Computed values

[r2SCAN+rVV10] monoclinic ordered Ba1.5Ca0.5Pd (C2/m): stiffness coefficient c46 = 1.5 GPa